First-principles data

| formula | symmetry | case | functional | remark | result |
|---|---|---|---|---|---|
| the gas-phase ligand exchange MoBr4 + SiH(CH3)3 → MoHBr3 + SiBr(CH3)3 | - | - | CCSD(T)//ωB97X-D3(BJ) | not checked against measurements | enthalpy change of the reaction at 298 K 7.0 kJ/mol |
| (0001) surface of β-Si3N4 bearing 6.0 OH and 6.0 NH per square nanometer | - | gain peak (mostly the umbrella of CH3 bonded to Si) in the infrared difference spectrum (after less before, reacting groups only, field normal to the surface, 20 cm-1 line width) of the step O-H* + SiMe3(NMe2) → O-SiMe3* + HNMe2, 1.5 nm² cell | r2SCAN+rVV10 | such values missed their lab check in r2SCAN+rVV10; the product may have lower forms | ν̃_harm 1283 1/cm |
| a-Si:H with 10 at.% H (H12Si108 model) | - | one NH3 molecule, at one cell's bottleneck, in a ring of 16 Si atoms, centred 0.81 Å from the nearest atom of the undisturbed glass, closest contact H to H 1.64 Å, at the transition state | r2SCAN+rVV10 | a learned potential made the glass; for the intact gas, which may also react with the glass | 7th highest harmonic vibrational wavenumber of the guest in the rigid glass 780 1/cm; 8th highest harmonic vibrational wavenumber of the guest in the rigid glass 700 1/cm; 9th highest harmonic vibrational wavenumber of the guest in the rigid glass 460 1/cm; 10th highest harmonic vibrational wavenumber of the guest in the rigid glass 290 1/cm; 11th highest harmonic vibrational wavenumber of the guest in the rigid glass 180 1/cm |
| isolated Zr adatom on clean anatase TiO2(101) | - | - | r2SCAN+rVV10 | this method missed its lab check on barriers; the adatom is metastable, as it's lower once it enters or rearranges the surface; the program warned about an electronic state; assumes that the spin changes freely along the path | minimum activation energy for surface diffusion by hopping 1.935 eV |
| P-segregated Cu(111)/3C-SiC(-1-1-1) coincidence interface, C-terminated | - | one solute atom per 0.72 nm², matched at 13:9 surface cells, rotated by 13.9°, SiC strained by -1.4% and -1.4% | DFT-PBEsol | the same calculation in r2SCAN missed its lab check; an idealized interface, with no sites tried inside the SiC | Rice-Wang change in work of separation per solute atom, solute on the Cu fracture surface (negative if embrittling) -0.06 eV |
| amorphous Al2O3 with 7.2 F atoms/nm² | - | I atom (bonded to Si) of intact adsorbed SiH2I2, coverage 0.90 per nm² | r2SCAN ΔSCF on r2SCAN+rVV10 geometries | its lab check passed, but had no case like this; one small patch, and a learned potential made the glass; the surface is metastable, as it has a lower form | I 3d5/2 BE (vs. E_vac of the adsorbate-free surface, one-point calibration to experiment) 626.73 eV |
| bare SnO2 rutile (110) surface | - | C atom (in C2H3O2; bonded to 3 H and C) of reacted acetic acid (split into C2H3O2 (on Sn) and H (on O)), coverage 0.78 per nm² | r2SCAN ΔSCF on r2SCAN+rVV10 geometries | not checked against measurements; other products may be lower | C 1s core-level shift with respect to C bound to 3 H and another C in gaseous AcOH -0.10 eV; initial-state C 1s binding energy shift with respect to C bound to 3 H and another C in gaseous AcOH 1.10 eV; C 1s BE shift due to final-state effects (ref. C bound to 3 H and C in AcOH vapour) -1.20 eV |
| polar orthorhombic (Pca21) HfO2 with Ba on 6.25% of the cation sites and compensating vacancies on 3.12% of the O sites | - | clamped to the polar phase's (111) plane at -2% biaxial strain, in its own lowest orientation, one quasi-random Hf30Ba2O62 cell | DFT (LDA) | not checked against measurements | ΔE vs. polar Pca21 film 0.0 meV per formula unit |
| Tl-doped InP (F-43m, 6.1×10²⁰ cm⁻³, 3.12% of In sites substituted) | - | periodic array of neutral dopants, at the undoped r2SCAN+rVV10 lattice, no spin-orbit coupling | HSE06 on r2SCAN geometries | this method missed its lab check | calculated shift in bandgap energy from the undoped to the doped crystal (host-like band edges) -0.059 eV |
| h-boron nitride | P6_3/mmc | complex of a nitrogen-on-boron antisite defect and a nitrogen-on-boron antisite defect, at the measured lattice, charge -1, spin 1/2, about C1 symmetry, nucleus: B with 3 N at 1.46 to 1.49 Å, 2.5 Å from the atom with the most spin | r2SCAN on HSE06 geometries | a lower, rearranged state exists | CQ(¹¹B) 2.92 MHz; spin-up minus spin-down electron count in the atom's Voronoi cell 0.016 electrons |
| SiBr3* → SiBr2* + Br* on the Sc/Si-terminated ScSi(010) surface (lattice constants c < a < b) | - | - | optB88-vdW//rev-vdW-DF2 | the same calculation in rev-vdW-DF2 missed its lab check; further bonds break past the saddle | transition-state energy relative to the adsorbed reactant 0.04 eV |
| HCHO* dissociation to HCO* + H* on F/Ru(0001) with 11.8 F atoms/nm² | - | 1.02 nm² cell | optB88-vdW//rev-vdW-DF2 | the same calculation in rev-vdW-DF2 missed its lab check on clean surfaces' barriers; the barrier may be far too high, as the path may not begin at the reactant's lowest pose; any barrier to entering the layer is left out | TS energy vs. gas-phase reactant -0.05 eV |
| clean monoclinic ZrO2(-111) slab | - | F atom (bonded to 2 Zr of the surface) of reacted hexafluorobutadiene (split into C4F4 (on O and Zr) and 2 × F (on Zr)), coverage 0.75 per nm² | r2SCAN ΔSCF on r2SCAN+rVV10 geometries | not checked against measurements; other products may be lower | F 1s core-level shift vs. gas-phase C4F6 (F bonded to C, F–C bond length 1.35 Å) -4.68 eV; initial-state part of the F 1s shift (relative to F bonded to C in gaseous C4F6, F-C 1.35 Å) -2.47 eV; final-state (screening) part of the F 1s shift (relative to F bonded to C in gaseous C4F6, F-C 1.35 Å) -2.21 eV |
| non-crystalline In-Zn oxide of metal composition In:Zn = 2:1 | - | O atom (bonded to 2 In and 2 Zn; 2.98 Å from the defect) at interstitial H (charge -1; as a hydroxyl; nearest metals Zn at 2.4 Å, In at 2.6 Å, In at 2.7 Å, Zn at 2.8 Å and In at 2.9 Å) | HSE06 on r2SCAN geometries | such values missed their lab check; a learned potential made the glass; it may ionize in a larger cell; metals trap two of the electrons, and in HSE06 such forms are almost never as stable as charge +1; includes a lasting rearrangement of the glass | ¹⁷O NMR quadrupolar coupling parameter C_Q 1.58 MHz |
| Rh (elemental rhodium) | Fm-3m | isolated [110] nanowire with a diameter of 1.67 nm, made, 43 atoms per repeat, 300 K, current along the wire | DFT (r2SCAN) | not checked against measurements; magnetic here, unlike the bulk, perhaps spuriously; functionals differ widely on its moments | ballistic conductance for a Fermi level shift of -0.2 eV 43.5 G₀; ballistic conductance for a Fermi level shift of -0.1 eV 42.6 G₀; ballistic conductance for a Fermi level shift of +0.1 eV 41.0 G₀; ballistic conductance for a Fermi level shift of +0.2 eV 40.1 G₀ |
| 4H-carborundum | P6_3mc | complex of a carbon interstitial and aluminum substituting for silicon, 4H polytype, charge +3, Cs symmetry, local vibrational mode: the 2nd highest of 7 found about its light atoms, mostly of atoms other than the defect's C and Al | PBEsol at r2SCAN's lattice | further local modes may be missing | ν_harm 1059 1/cm |